Calculations on the ligand transfer F* + AlCl(CH3)2 → CH3* + AlFCl(CH3), which hands CH3 to a top Zr atom (originally bonded to 6 F; already with 2 CH3 in place of as many F) on β-ZrF4(100) (1.54 nm² cell) with r²SCAN+rVV10 (remark: not checked against measurements; the ligand ends on another atom) yield an E_rxn, isolated reactants to isolated products of 1.27 eV and a desorption energy of the volatile product of 0.83 eV.